Simulation summary

| crystal | symmetry | theory | remark | result |
|---|---|---|---|---|
| Hg3MgS4 | Amm2 | DFT-PBE | doubtful: the gap is so narrow that the bands may be inverted | mean electron effective mass 0.04 m_e |
| zincblende hafnium nitride | - | DFT-PBE | - | density of states within about 0.2 eV of the Fermi level 0.315 states/eV per atom; mean Fermi velocity 7.490 10⁵ m/s |
| Mn3Ba2NaO6 | Fmmm | PBE+U | - | formation energy -2.2 eV/atom |
| HgZnSTe | R3m | Stillinger-Weber (force field) | - | shear modulus (Hill average) 23.78 GPa; Young's modulus (Hill average) 63.55 GPa; elastic constant C11 99.62 GPa; elastic constant C12 49.74 GPa; elastic constant C13 45.19 GPa; elastic constant C33 102.1 GPa |